| Formula | Case | Functional | Remark | Principal ⁵¹V hyperfine value (smallest in size) [MHz] | Principal ⁵¹V hyperfine value (middle in size) [MHz] | Principal ⁵¹V hyperfine value (largest in size) [MHz] | Core-polarization part of the isotropic ⁵¹V hyperfine coupling [MHz] |
|---|---|---|---|---|---|---|---|
| β-Si₃N₄ | vanadium dopant on a silicon site, charge -2, spin 3/2, about Cs symmetry, nucleus: V with 4 N at 1.98 to 2.00 Å, part of the defect and with the most spin | HSE06 | transition-metal guests' couplings missed their lab check; the orbital term is left out, and may be large | -69.0 | -82.2 | -128 | -203 |